DFT results

compound, symmetry, system, method, result
I6 In2 Rb1 Y1, R3, -, PBEsol, volume 45.5 Å³/atom
Al6 Ga2 Mn1, P-62m, +2% [0001] uniaxial strain, HSE06, "energy relative to the unstrained cell 2.510 meV/atom; uniaxial stress, positive in tension 2.342 GPa"